Simulation summary

A substitutional yttrium impurity in C (space group Fd-3m) (charge 0, spin 1/2, about Cs symmetry, nucleus: C with 4 C at 1.50 to 1.59 Å and 1 Y at 2.39 Å, 1.5 Å from the atom with the most spin, mean of 2 alike) was studied in HSE, where its isotropic ¹³C hyperfine coupling a equals -13.1 MHz, its axial ¹³C hyperfine coupling b (A∥ = a + 2b) equals 1.12 MHz, its net spin on the atom (in its Voronoi cell) equals -0.002 electrons, its net s spin on the atom (in its PAW sphere) equals -0.002 electrons and its net p spin on the atom (in its PAW sphere) equals -0.007 electrons.
Within DD-PBE0 on HSE06 geometries, Ga on Si's site next to Ti on Si's site in 4H-SiC (space group P63mc) (4H polytype, charge 0, spin 1/2, on the hexagonal site of Si and the quasi-cubic site of Si, about Cs symmetry, nucleus: C with 4 Si at 1.87 to 1.89 Å, 2.99 Å from the atom with the most spin, mean of 2 alike) (remark: probably depends on the cell's size) is found to have an isotropic ¹³C hyperfine coupling a of 1.89 MHz, an axial ¹³C hyperfine coupling b (A∥ = a + 2b) of 2.94 MHz and a net spin on the atom (in its Voronoi cell) of 0.026 electrons.